Relaxed structures from a DFT study of these cases:
- dimethylbis(methylcyclopentadienyl)hafnium adsorbed on a full inhibitor layer of aniline (bound by aniline → C6H6N* + ½ H2; 1.9 per nm²) on bare Ru(0001)
- the reaction Hf(MeCp)2Me2 → C14H19Hf* + H* (by C-H scission; Hf(MeCp)2Me2 = dimethylbis(methylcyclopentadienyl)hafnium) at a full inhibitor layer of aniline (bound by aniline → C6H6N* + ½ H2; 1.9 per nm²) on bare Ru(0001)
- the reaction [C6H6N]* + Hf(MeCp)2Me2 → Me* + [C6H6N]Hf(MeCp)2Me* (Hf(MeCp)2Me2 = dimethylbis(methylcyclopentadienyl)hafnium) at a full inhibitor layer of aniline (bound by aniline → C6H6N* + ½ H2; 1.9 per nm²) on bare Ru(0001)
- the reaction Hf(MeCp)2Me2 → Hf(MeCp)Me2* + MeCp* (Hf(MeCp)2Me2 = dimethylbis(methylcyclopentadienyl)hafnium) at a full inhibitor layer of aniline (bound by aniline → C6H6N* + ½ H2; 1.9 per nm²) on bare Ru(0001)
- dimethylbis(methylcyclopentadienyl)hafnium adsorbed on a full inhibitor layer of aniline (bound by aniline → C6H6N* + ½ H2; 1.9 per nm²), less one molecule per cell, on bare Ru(0001)
- the reaction Hf(MeCp)2Me2 → Hf(MeCp)Me2* + MeCp* (Hf(MeCp)2Me2 = dimethylbis(methylcyclopentadienyl)hafnium) at a full inhibitor layer of aniline (bound by aniline → C6H6N* + ½ H2; 1.9 per nm²), less one molecule per cell, on bare Ru(0001)
- the reaction Hf(MeCp)2Me2 → C14H19Hf* + H* (by C-H scission; Hf(MeCp)2Me2 = dimethylbis(methylcyclopentadienyl)hafnium) at a full inhibitor layer of aniline (bound by aniline → C6H6N* + ½ H2; 1.9 per nm²), less one molecule per cell, on bare Ru(0001)
- the reaction [C6H6N]* + Hf(MeCp)2Me2 → Me* + [C6H6N]Hf(MeCp)2Me* (Hf(MeCp)2Me2 = dimethylbis(methylcyclopentadienyl)hafnium) at a full inhibitor layer of aniline (bound by aniline → C6H6N* + ½ H2; 1.9 per nm²), less one molecule per cell, on bare Ru(0001)

They can include metastable forms and reference structures, such as a clean host or a free molecule. Learned potentials proposed many of the starting structures, and made any amorphous part.

A slab (C18H18N3Ru100), relaxed in r2SCAN+rVV10 with the first 50 atoms held:
139
Lattice="13.485 0 0 -6.7425 11.6784 0 0 0 22.5" pbc="T T F"
Ru 0 1.557 6
Ru 2.697 1.557 6
Ru 5.394 1.557 6
Ru 8.091 1.557 6
Ru 10.788 1.557 6
Ru -1.349 3.893 6
Ru 1.348 3.893 6
Ru 4.045 3.893 6
Ru 6.742 3.893 6
Ru 9.439 3.893 6
Ru -2.697 6.229 6
Ru 0 6.229 6
Ru 2.697 6.229 6
Ru 5.394 6.229 6
Ru 8.091 6.229 6
Ru -4.046 8.564 6
Ru -1.349 8.564 6
Ru 1.348 8.564 6
Ru 4.045 8.564 6
Ru 6.742 8.564 6
Ru -5.394 10.9 6
Ru -2.697 10.9 6
Ru 0 10.9 6
Ru 2.697 10.9 6
Ru 5.394 10.9 6
Ru 1.348 0.779 8.126
Ru 4.045 0.779 8.126
Ru 6.742 0.779 8.126
Ru 9.439 0.779 8.126
Ru 12.136 0.779 8.126
Ru 0 3.114 8.126
Ru 2.697 3.114 8.126
Ru 5.394 3.114 8.126
Ru 8.091 3.114 8.126
Ru 10.788 3.114 8.126
Ru -1.349 5.45 8.126
Ru 1.348 5.45 8.126
Ru 4.045 5.45 8.126
Ru 6.742 5.45 8.126
Ru 9.439 5.45 8.126
Ru -2.697 7.786 8.126
Ru 0 7.786 8.126
Ru 2.697 7.786 8.126
Ru 5.394 7.786 8.126
Ru 8.091 7.786 8.126
Ru -4.046 10.121 8.126
Ru -1.349 10.121 8.126
Ru 1.348 10.121 8.126
Ru 4.045 10.121 8.126
Ru 6.742 10.121 8.126
Ru 2.692 1.561 10.243
Ru -1.35 3.892 10.235
Ru 4.049 3.895 10.245
Ru 6.745 3.857 10.211
Ru 8.111 6.246 10.221
Ru 5.371 6.253 10.214
Ru -4.036 8.579 10.249
Ru -1.338 8.557 10.24
Ru 4.043 8.566 10.233
Ru -2.696 10.904 10.226
Ru 8.095 1.549 10.264
Ru -0.004 1.551 10.256
Ru 5.398 1.553 10.27
Ru 10.794 1.562 10.268
Ru 1.344 3.902 10.25
Ru 9.451 3.909 10.275
Ru -2.701 6.217 10.271
Ru 0.002 6.219 10.268
Ru 2.689 6.236 10.258
Ru 1.354 8.575 10.26
Ru 6.732 8.576 10.252
Ru -5.391 10.907 10.252
Ru 0.001 10.907 10.255
Ru 2.702 10.91 10.263
Ru 5.392 10.9 10.263
Ru 6.756 5.436 12.209
Ru 12.147 0.725 12.319
Ru 1.342 0.761 12.292
Ru 4.027 0.817 12.337
Ru 9.455 0.755 12.299
Ru 0.039 3.076 12.323
Ru 2.713 3.114 12.272
Ru 8.091 3.092 12.285
Ru 5.395 3.171 12.346
Ru -1.355 5.487 12.335
Ru 4.04 5.471 12.331
Ru -2.657 7.801 12.283
Ru 0.048 7.797 12.278
Ru 2.678 7.827 12.29
Ru 8.107 7.773 12.294
Ru -4.059 10.124 12.331
Ru -1.308 10.082 12.318
Ru 1.394 10.116 12.299
Ru 4.061 10.117 12.304
Ru 6.718 10.142 12.294
Ru 6.779 0.785 12.374
Ru 10.774 3.106 12.351
Ru 1.362 5.467 12.36
Ru 9.374 5.538 12.366
Ru 5.44 7.782 12.371
N 8.329 6.605 14.05
C 6.827 4.659 14.323
C 7.011 6.073 14.255
C -1.109 2.475 14.407
C 5.511 4.031 14.413
C 0.032 4.694 14.448
C 5.856 6.989 14.386
C -2.538 9.485 14.389
C -1.299 10.214 14.447
C -1.32 11.663 14.445
N 6.623 0.631 14.497
C 4.138 0.669 14.486
C 11.087 3.104 14.512
C 0.102 3.244 14.453
H 7.709 4.046 14.543
C -2.454 4.526 14.528
C 4.37 4.946 14.474
C -1.268 5.333 14.501
N 1.201 5.392 14.494
C 4.549 6.355 14.482
C -3.81 10.149 14.481
C -3.818 11.578 14.464
H 1.998 0.4 14.749
H 12.438 1.417 14.67
H -2.505 8.424 14.656
H 6.488 1.593 14.797
H 3.421 4.576 14.849
H 10.105 4.996 14.84
H 1.016 6.362 14.752
H 3.723 6.962 14.843
H 4.104 1.666 14.912
H 10.261 2.533 14.922
H 1.009 2.806 14.858
H -1.308 6.333 14.923
H 8.76 7.021 14.875
H -4.666 9.618 14.881
H -0.41 9.744 14.854
H 6.014 7.894 14.973
H 5.444 3.165 15.073

A slab (C32H38HfN3Ru100), relaxed in r2SCAN+rVV10 with the first 50 atoms held:
174
Lattice="13.485 0 0 -6.7425 11.6784 0 0 0 27.5" pbc="T T F"
Ru 0 1.557 6
Ru 2.697 1.557 6
Ru 5.394 1.557 6
Ru 8.091 1.557 6
Ru 10.788 1.557 6
Ru -1.349 3.893 6
Ru 1.348 3.893 6
Ru 4.045 3.893 6
Ru 6.742 3.893 6
Ru 9.439 3.893 6
Ru -2.697 6.229 6
Ru 0 6.229 6
Ru 2.697 6.229 6
Ru 5.394 6.229 6
Ru 8.091 6.229 6
Ru -4.046 8.564 6
Ru -1.349 8.564 6
Ru 1.348 8.564 6
Ru 4.045 8.564 6
Ru 6.742 8.564 6
Ru -5.394 10.9 6
Ru -2.697 10.9 6
Ru 0 10.9 6
Ru 2.697 10.9 6
Ru 5.394 10.9 6
Ru 1.348 0.779 8.126
Ru 4.045 0.779 8.126
Ru 6.742 0.779 8.126
Ru 9.439 0.779 8.126
Ru 12.136 0.779 8.126
Ru 0 3.114 8.126
Ru 2.697 3.114 8.126
Ru 5.394 3.114 8.126
Ru 8.091 3.114 8.126
Ru 10.788 3.114 8.126
Ru -1.349 5.45 8.126
Ru 1.348 5.45 8.126
Ru 4.045 5.45 8.126
Ru 6.742 5.45 8.126
Ru 9.439 5.45 8.126
Ru -2.697 7.786 8.126
Ru 0 7.786 8.126
Ru 2.697 7.786 8.126
Ru 5.394 7.786 8.126
Ru 8.091 7.786 8.126
Ru -4.046 10.121 8.126
Ru -1.349 10.121 8.126
Ru 1.348 10.121 8.126
Ru 4.045 10.121 8.126
Ru 6.742 10.121 8.126
Ru -0.006 1.558 10.245
Ru 2.685 1.565 10.235
Ru -1.347 3.897 10.227
Ru 1.343 3.905 10.249
Ru 4.054 3.891 10.242
Ru 6.748 3.882 10.244
Ru 9.444 3.9 10.246
Ru 5.399 6.222 10.218
Ru -1.348 8.557 10.235
Ru 4.044 8.571 10.235
Ru 6.752 8.56 10.237
Ru -5.385 10.905 10.246
Ru -2.694 10.898 10.219
Ru 8.099 1.55 10.266
Ru 10.79 1.55 10.253
Ru 5.399 1.551 10.252
Ru -2.705 6.236 10.262
Ru 0.002 6.219 10.264
Ru 2.693 6.232 10.257
Ru 8.087 6.23 10.27
Ru -4.044 8.562 10.26
Ru 1.348 8.57 10.266
Ru 0.005 10.901 10.28
Ru 2.717 10.895 10.276
Ru 5.405 10.89 10.252
Ru 1.345 0.788 12.295
Ru 4.015 0.833 12.292
Ru 6.73 0.815 12.335
Ru 9.432 0.775 12.337
Ru 12.179 0.773 12.289
Ru 0.03 3.09 12.335
Ru 2.699 3.125 12.261
Ru 5.405 3.12 12.289
Ru 8.123 3.102 12.269
Ru 10.789 3.119 12.323
Ru 4.045 5.441 12.32
Ru 6.784 5.386 12.344
Ru 9.455 5.459 12.294
Ru -2.687 7.8 12.287
Ru 0.02 7.806 12.274
Ru 2.671 7.798 12.276
Ru 5.399 7.793 12.272
Ru -4.071 10.127 12.315
Ru -1.335 10.098 12.336
Ru 1.38 10.1 12.34
Ru 6.747 10.132 12.295
Ru -1.371 5.517 12.357
Ru 1.371 5.479 12.356
Ru 8.094 7.786 12.351
Ru 4.013 10.116 12.443
H 5.403 10.883 13.328
C 3.057 10.598 14.243
C 2.777 0.033 14.38
C 5.267 0.118 14.401
C 3.994 0.802 14.423
N 6.402 0.878 14.421
C -1.167 2.718 14.45
C 5.656 4.632 14.416
C -2.41 4.846 14.41
C 4.271 6.663 14.37
C 6.761 6.868 14.426
C 5.454 7.499 14.376
C -2.685 9.617 14.444
H 10.539 1.017 14.518
C 0.081 3.416 14.467
C 11.056 3.405 14.457
C 0.079 4.868 14.458
C 4.353 5.244 14.464
C 6.848 5.427 14.496
N 1.274 5.511 14.51
C -1.183 5.577 14.5
N 7.868 7.67 14.485
C -3.95 10.283 14.473
C -1.443 10.341 14.467
H 1.844 0.534 14.658
H 5.744 3.576 14.69
H 10.157 5.364 14.692
H 1.11 6.498 14.716
H 3.334 7.129 14.667
H -2.668 8.566 14.738
H 7.181 0.314 14.752
C 9.835 0.255 14.816
H 12.339 1.683 14.775
H 3.98 1.806 14.835
H 3.499 4.697 14.846
H 8.669 7.115 14.786
H 5.38 8.483 14.82
H -4.816 9.751 14.845
H 0.952 2.94 14.907
H 10.203 2.938 14.933
H 7.758 4.981 14.887
H -1.177 6.591 14.888
H -0.564 9.879 14.902
H 1.894 8.84 15.02
C 2.151 9.887 15.11
H 6.164 11.558 15.285
H 6.585 9.861 15.4
C 8.939 0.372 15.92
C 6.11 10.684 15.942
H 7.831 2.174 15.964
C 1.64 10.768 16.113
C 8.52 1.625 16.614
H 4.273 7.28 16.72
Hf 4.028 10.476 16.74
H 6.743 10.892 16.815
H 9.363 2.271 16.855
H 0.907 10.518 16.869
H 6.97 8.155 16.976
H 11.307 1.512 17.189
H 7.991 1.4 17.541
C 4.166 8.061 17.455
H 1.96 8.253 17.647
C 11.152 0.682 17.889
C 6.686 8.365 18.008
C 2.946 8.559 17.962
C 5.238 8.705 18.131
H 7.316 9.178 18.371
H 12.08 0.567 18.457
H 10.375 0.985 18.598
H 6.911 7.478 18.607
C 3.247 9.547 18.923
C 4.658 9.63 19.028
H 2.534 10.144 19.472
H 5.201 10.292 19.684

A slab (C32H38HfN3Ru100), relaxed in r2SCAN+rVV10 with the first 50 atoms held:
174
Lattice="13.485 0 0 -6.7425 11.6784 0 0 0 27.5" pbc="T T F"
Ru 0 1.557 6
Ru 2.697 1.557 6
Ru 5.394 1.557 6
Ru 8.091 1.557 6
Ru 10.788 1.557 6
Ru -1.349 3.893 6
Ru 1.348 3.893 6
Ru 4.045 3.893 6
Ru 6.742 3.893 6
Ru 9.439 3.893 6
Ru -2.697 6.229 6
Ru 0 6.229 6
Ru 2.697 6.229 6
Ru 5.394 6.229 6
Ru 8.091 6.229 6
Ru -4.046 8.564 6
Ru -1.349 8.564 6
Ru 1.348 8.564 6
Ru 4.045 8.564 6
Ru 6.742 8.564 6
Ru -5.394 10.9 6
Ru -2.697 10.9 6
Ru 0 10.9 6
Ru 2.697 10.9 6
Ru 5.394 10.9 6
Ru 1.348 0.779 8.126
Ru 4.045 0.779 8.126
Ru 6.742 0.779 8.126
Ru 9.439 0.779 8.126
Ru 12.136 0.779 8.126
Ru 0 3.114 8.126
Ru 2.697 3.114 8.126
Ru 5.394 3.114 8.126
Ru 8.091 3.114 8.126
Ru 10.788 3.114 8.126
Ru -1.349 5.45 8.126
Ru 1.348 5.45 8.126
Ru 4.045 5.45 8.126
Ru 6.742 5.45 8.126
Ru 9.439 5.45 8.126
Ru -2.697 7.786 8.126
Ru 0 7.786 8.126
Ru 2.697 7.786 8.126
Ru 5.394 7.786 8.126
Ru 8.091 7.786 8.126
Ru -4.046 10.121 8.126
Ru -1.349 10.121 8.126
Ru 1.348 10.121 8.126
Ru 4.045 10.121 8.126
Ru 6.742 10.121 8.126
Ru 2.689 1.565 10.228
Ru -1.348 3.895 10.23
Ru 4.053 3.891 10.245
Ru 6.748 3.881 10.246
Ru 9.442 3.899 10.247
Ru 5.399 6.222 10.218
Ru -1.347 8.558 10.234
Ru 4.046 8.568 10.23
Ru 6.751 8.556 10.238
Ru -2.695 10.898 10.221
Ru 5.398 1.55 10.253
Ru 8.102 1.55 10.268
Ru -0.003 1.56 10.254
Ru 10.786 1.557 10.251
Ru 1.342 3.903 10.251
Ru -2.706 6.234 10.262
Ru 0.002 6.218 10.264
Ru 2.693 6.23 10.258
Ru 8.085 6.231 10.272
Ru -4.044 8.562 10.262
Ru 1.345 8.569 10.263
Ru -5.386 10.902 10.255
Ru 0.004 10.902 10.278
Ru 2.714 10.896 10.271
Ru 5.399 10.892 10.252
Ru 1.352 0.796 12.308
Ru 4.013 0.836 12.3
Ru 6.735 0.816 12.332
Ru 9.45 0.764 12.345
Ru 12.159 0.758 12.279
Ru 0.031 3.103 12.343
Ru 2.697 3.123 12.263
Ru 5.404 3.116 12.289
Ru 8.124 3.1 12.273
Ru 10.79 3.12 12.327
Ru 4.049 5.438 12.317
Ru 6.783 5.387 12.345
Ru -1.367 5.515 12.347
Ru 9.454 5.46 12.295
Ru -2.686 7.798 12.285
Ru 0.016 7.807 12.272
Ru 2.675 7.796 12.271
Ru 5.398 7.803 12.276
Ru -4.054 10.123 12.321
Ru -1.333 10.099 12.337
Ru 1.382 10.102 12.34
Ru 6.72 10.124 12.296
Ru 1.37 5.484 12.357
Ru 8.102 7.787 12.353
Ru 4.027 10.122 12.372
H -0.001 0.012 13.34
C 3.134 10.585 14.205
C 2.805 0.067 14.403
C 5.293 0.128 14.401
C 4.026 0.821 14.434
N 6.425 0.89 14.419
C 5.628 4.694 14.417
C -2.411 4.795 14.413
C 4.297 6.759 14.367
C 6.789 6.902 14.43
C 5.497 7.563 14.38
C -2.682 9.637 14.445
C -1.102 2.711 14.494
C 0.118 3.445 14.485
C 11.101 3.358 14.472
C 0.076 4.895 14.461
C 4.34 5.336 14.463
C 6.84 5.458 14.497
C -1.207 5.566 14.492
N 1.252 5.57 14.514
N 7.911 7.677 14.49
C -3.941 10.315 14.478
C -1.433 10.35 14.467
H 10.705 0.949 14.587
H 3.369 7.251 14.648
H 7.211 0.328 14.738
H 1.886 0.579 14.692
H 5.69 3.636 14.69
H 10.139 5.287 14.687
H 1.058 6.557 14.693
H -2.674 8.586 14.738
C 9.943 0.222 14.817
H 12.441 1.677 14.817
H 4.024 1.826 14.843
H 8.703 7.1 14.775
H 5.451 8.561 14.796
H -4.815 9.792 14.847
H 10.248 2.862 14.916
H 1.018 2.998 14.895
H 3.474 4.815 14.854
H 7.737 4.99 14.894
H -1.235 6.581 14.879
H 1.841 8.867 14.883
H -0.559 9.873 14.893
C 2.143 9.898 15.007
H 6.091 10.765 14.96
C 8.999 0.356 15.879
H 7.983 2.21 15.889
C 6.039 10.474 16.015
C 1.627 10.779 16.009
H 6.701 9.615 16.147
C 8.598 1.614 16.572
H 6.465 11.299 16.604
H 2.683 7.395 16.746
H 0.836 10.553 16.711
Hf 3.932 10.322 16.763
H 9.454 2.213 16.882
H 5.356 7.47 16.976
H 11.298 1.286 17.415
C 3.245 8.011 17.432
H 7.994 1.402 17.455
C 4.651 8.032 17.571
C 11.007 0.446 18.058
H 7.117 9.039 18.344
C 2.705 8.902 18.392
C 4.993 8.928 18.611
H 1.658 9.101 18.558
H 11.845 0.254 18.735
H 10.162 0.774 18.67
C 6.369 9.202 19.12
C 3.783 9.464 19.115
H 6.468 10.227 19.479
H 3.702 10.184 19.914
H 6.604 8.538 19.956

A slab (C32H38HfN3Ru100), relaxed in r2SCAN+rVV10 with the first 50 atoms held:
174
Lattice="13.485 0 0 -6.7425 11.6784 0 0 0 27.5" pbc="T T F"
Ru 0 1.557 6
Ru 2.697 1.557 6
Ru 5.394 1.557 6
Ru 8.091 1.557 6
Ru 10.788 1.557 6
Ru -1.349 3.893 6
Ru 1.348 3.893 6
Ru 4.045 3.893 6
Ru 6.742 3.893 6
Ru 9.439 3.893 6
Ru -2.697 6.229 6
Ru 0 6.229 6
Ru 2.697 6.229 6
Ru 5.394 6.229 6
Ru 8.091 6.229 6
Ru -4.046 8.564 6
Ru -1.349 8.564 6
Ru 1.348 8.564 6
Ru 4.045 8.564 6
Ru 6.742 8.564 6
Ru -5.394 10.9 6
Ru -2.697 10.9 6
Ru 0 10.9 6
Ru 2.697 10.9 6
Ru 5.394 10.9 6
Ru 1.348 0.779 8.126
Ru 4.045 0.779 8.126
Ru 6.742 0.779 8.126
Ru 9.439 0.779 8.126
Ru 12.136 0.779 8.126
Ru 0 3.114 8.126
Ru 2.697 3.114 8.126
Ru 5.394 3.114 8.126
Ru 8.091 3.114 8.126
Ru 10.788 3.114 8.126
Ru -1.349 5.45 8.126
Ru 1.348 5.45 8.126
Ru 4.045 5.45 8.126
Ru 6.742 5.45 8.126
Ru 9.439 5.45 8.126
Ru -2.697 7.786 8.126
Ru 0 7.786 8.126
Ru 2.697 7.786 8.126
Ru 5.394 7.786 8.126
Ru 8.091 7.786 8.126
Ru -4.046 10.121 8.126
Ru -1.349 10.121 8.126
Ru 1.348 10.121 8.126
Ru 4.045 10.121 8.126
Ru 6.742 10.121 8.126
Ru 2.693 1.56 10.248
Ru -1.345 3.892 10.236
Ru 1.348 3.9 10.249
Ru 4.052 3.887 10.245
Ru 6.743 3.878 10.245
Ru 9.441 3.896 10.236
Ru 5.395 6.225 10.218
Ru -1.347 8.562 10.244
Ru 1.347 8.568 10.244
Ru 4.038 8.562 10.248
Ru -5.386 10.903 10.248
Ru -2.693 10.906 10.227
Ru 5.396 10.907 10.231
Ru 5.397 1.546 10.268
Ru -0.004 1.558 10.258
Ru 8.094 1.554 10.263
Ru 10.797 1.561 10.252
Ru -2.703 6.23 10.26
Ru 0.001 6.215 10.263
Ru 2.694 6.233 10.257
Ru 8.084 6.23 10.271
Ru -4.046 8.56 10.263
Ru 6.748 8.557 10.254
Ru 0.003 10.908 10.26
Ru 2.694 10.903 10.253
Ru 12.146 0.711 12.323
Ru 1.37 0.787 12.295
Ru 4.044 0.816 12.343
Ru 6.798 0.81 12.343
Ru 9.41 0.776 12.287
Ru 2.71 3.119 12.274
Ru 5.418 3.104 12.301
Ru 8.123 3.077 12.275
Ru 10.794 3.104 12.343
Ru 4.045 5.437 12.317
Ru 6.78 5.383 12.336
Ru 9.451 5.449 12.286
Ru -1.363 5.503 12.337
Ru -2.695 7.788 12.292
Ru 0.027 7.817 12.274
Ru 2.659 7.834 12.289
Ru 5.394 7.784 12.301
Ru -4.062 10.105 12.332
Ru -1.317 10.11 12.315
Ru 1.384 10.107 12.295
Ru 4.037 10.141 12.318
Ru 6.718 10.149 12.293
Ru 0.039 3.077 12.368
Ru 1.373 5.493 12.352
Ru 8.097 7.771 12.354
C 5.327 10.886 14.034
H 4.448 10.214 14.278
C 2.755 0.024 14.38
C -2.362 4.678 14.434
C 5.623 4.662 14.357
C 4.303 6.735 14.434
C 6.798 6.858 14.44
C 5.508 7.528 14.43
C -2.891 9.505 14.358
H 6.227 10.321 14.385
C 4.037 0.68 14.506
C -0.912 2.69 14.501
C 11.242 3.248 14.475
C 0.248 3.502 14.498
C 0.115 4.944 14.458
C 4.337 5.311 14.458
C 6.844 5.414 14.473
C -1.21 5.529 14.486
N 1.256 5.673 14.502
N 7.924 7.626 14.5
C -1.586 10.132 14.46
C -4.09 10.274 14.47
H 1.866 0.609 14.637
H 5.686 3.591 14.586
H -2.951 8.449 14.634
C -1.523 11.558 14.635
H 11.941 0.045 14.724
H 10.162 5.113 14.711
H 1.033 6.657 14.665
H 3.378 7.221 14.739
H 0.436 11.541 14.732
H 3.472 4.783 14.844
H 7.741 4.929 14.849
H 8.715 7.033 14.755
H -4.99 9.792 14.83
H -0.798 1.677 14.855
H 4.066 1.692 14.885
H 10.454 2.68 14.948
H 1.186 3.122 14.893
H -1.305 6.54 14.875
H 5.482 8.495 14.916
H -0.79 9.558 14.923
H 9.151 0.863 14.988
N 6.404 0.45 15.068
H 2.389 9.818 15.579
C 9.108 0.908 16.074
H 4.649 2.998 16.326
H 8.77 3.085 16.46
H 3.872 9.936 16.519
C 2.788 10.073 16.566
C 8.888 2.081 16.844
C 2.472 11.482 16.945
H 0.263 9.655 17.025
H 3.698 0.602 17.138
Hf 6.834 0.799 17.136
H 6.595 4.658 17.109
C 4.937 2.456 17.213
H 2.399 9.366 17.298
H -1.368 10.111 17.51
C 4.422 1.214 17.655
C -0.306 10.328 17.673
C 6.553 4.259 18.124
C 8.883 1.699 18.207
C 5.882 2.925 18.154
C 9.049 0.298 18.266
H 7.568 4.225 18.522
H 5.993 4.975 18.731
H -0.075 10.048 18.706
C 5.041 0.909 18.886
H 8.762 2.357 19.052
C 5.944 1.952 19.19
H 2.321 11.374 19.162
H 4.874 0.022 19.476
H 6.568 2.01 20.07

A slab (C32H38HfN3Ru100), relaxed in r2SCAN+rVV10 with the first 50 atoms held:
174
Lattice="13.485 0 0 -6.7425 11.6784 0 0 0 27.5" pbc="T T F"
Ru 0 1.557 6
Ru 2.697 1.557 6
Ru 5.394 1.557 6
Ru 8.091 1.557 6
Ru 10.788 1.557 6
Ru -1.349 3.893 6
Ru 1.348 3.893 6
Ru 4.045 3.893 6
Ru 6.742 3.893 6
Ru 9.439 3.893 6
Ru -2.697 6.229 6
Ru 0 6.229 6
Ru 2.697 6.229 6
Ru 5.394 6.229 6
Ru 8.091 6.229 6
Ru -4.046 8.564 6
Ru -1.349 8.564 6
Ru 1.348 8.564 6
Ru 4.045 8.564 6
Ru 6.742 8.564 6
Ru -5.394 10.9 6
Ru -2.697 10.9 6
Ru 0 10.9 6
Ru 2.697 10.9 6
Ru 5.394 10.9 6
Ru 1.348 0.779 8.126
Ru 4.045 0.779 8.126
Ru 6.742 0.779 8.126
Ru 9.439 0.779 8.126
Ru 12.136 0.779 8.126
Ru 0 3.114 8.126
Ru 2.697 3.114 8.126
Ru 5.394 3.114 8.126
Ru 8.091 3.114 8.126
Ru 10.788 3.114 8.126
Ru -1.349 5.45 8.126
Ru 1.348 5.45 8.126
Ru 4.045 5.45 8.126
Ru 6.742 5.45 8.126
Ru 9.439 5.45 8.126
Ru -2.697 7.786 8.126
Ru 0 7.786 8.126
Ru 2.697 7.786 8.126
Ru 5.394 7.786 8.126
Ru 8.091 7.786 8.126
Ru -4.046 10.121 8.126
Ru -1.349 10.121 8.126
Ru 1.348 10.121 8.126
Ru 4.045 10.121 8.126
Ru 6.742 10.121 8.126
Ru 2.692 1.56 10.248
Ru -1.345 3.892 10.236
Ru 1.347 3.899 10.25
Ru 4.051 3.888 10.245
Ru 6.743 3.878 10.245
Ru 9.441 3.895 10.237
Ru 5.395 6.224 10.218
Ru -1.347 8.562 10.243
Ru 1.347 8.568 10.245
Ru 4.038 8.561 10.248
Ru -5.386 10.903 10.247
Ru -2.694 10.905 10.226
Ru 5.395 10.906 10.23
Ru 5.398 1.546 10.268
Ru -0.004 1.558 10.258
Ru 8.093 1.553 10.263
Ru 10.797 1.56 10.251
Ru -2.703 6.23 10.26
Ru 0 6.215 10.263
Ru 2.694 6.232 10.257
Ru 8.084 6.23 10.27
Ru -4.046 8.561 10.263
Ru 6.748 8.557 10.253
Ru 0.003 10.908 10.261
Ru 2.693 10.902 10.253
Ru 12.144 0.711 12.322
Ru 1.369 0.787 12.296
Ru 4.044 0.816 12.337
Ru 6.797 0.811 12.347
Ru 9.411 0.775 12.286
Ru 2.71 3.119 12.274
Ru 5.418 3.106 12.301
Ru 8.122 3.076 12.275
Ru 10.794 3.104 12.339
Ru 4.044 5.438 12.319
Ru 6.781 5.383 12.333
Ru 9.451 5.449 12.287
Ru -1.364 5.505 12.338
Ru -2.695 7.789 12.293
Ru 0.027 7.817 12.274
Ru 2.659 7.833 12.289
Ru 5.394 7.784 12.298
Ru -4.064 10.106 12.332
Ru -1.318 10.11 12.313
Ru 1.386 10.106 12.296
Ru 4.039 10.141 12.318
Ru 6.716 10.15 12.292
Ru 0.038 3.078 12.369
Ru 1.372 5.492 12.351
Ru 8.095 7.771 12.354
C 5.33 10.876 14.037
H 4.449 10.213 14.289
C 2.754 0.018 14.382
C -2.366 4.69 14.432
C 5.622 4.653 14.363
C 4.293 6.718 14.434
C 6.786 6.855 14.438
C 5.493 7.518 14.425
C -2.892 9.499 14.355
H 6.228 10.315 14.395
C 4.037 0.675 14.496
C -0.924 2.697 14.505
C 11.232 3.259 14.471
C 0.239 3.504 14.501
C 0.111 4.947 14.459
C 4.335 5.295 14.463
C 6.839 5.411 14.472
C -1.212 5.536 14.487
N 1.254 5.672 14.502
N 7.911 7.626 14.498
C -1.586 10.126 14.454
C -4.091 10.269 14.472
H 1.866 0.603 14.642
H 5.692 3.583 14.594
H -2.953 8.443 14.634
C -1.521 11.553 14.615
H 11.945 0.05 14.709
H 10.158 5.128 14.706
H 1.033 6.658 14.661
H 3.366 7.2 14.74
H 0.443 11.538 14.704
H 3.469 4.761 14.837
H 7.74 4.932 14.844
H 8.702 7.036 14.759
H -4.992 9.785 14.827
H -0.815 1.684 14.862
H 4.069 1.686 14.877
H 10.437 2.692 14.933
H 1.174 3.12 14.896
H -1.303 6.549 14.871
H 5.462 8.485 14.91
H -0.789 9.553 14.915
N 6.411 0.452 15.036
H 9.172 0.82 14.974
H 2.411 9.78 15.587
C 9.12 0.873 16.059
H 4.65 2.98 16.326
H 8.784 3.055 16.427
H 3.887 9.909 16.541
C 2.801 10.044 16.576
C 8.898 2.053 16.819
C 2.48 11.454 16.94
H 0.268 9.634 16.978
H 3.704 0.577 17.127
Hf 6.842 0.776 17.112
H 6.622 4.623 17.107
C 4.943 2.432 17.207
H 2.406 9.341 17.309
H -1.358 10.084 17.486
C 4.43 1.186 17.643
C -0.295 10.301 17.637
C 5.892 2.894 18.148
C 6.562 4.228 18.123
C 8.889 1.683 18.185
C 9.053 0.283 18.256
H 7.569 4.197 18.541
H 5.989 4.947 18.715
H -0.049 10.016 18.665
C 5.055 0.873 18.87
H 8.766 2.349 19.023
C 5.959 1.914 19.176
H 2.321 11.367 19.159
H -1.851 11.661 19.454
H 6.588 1.965 20.053
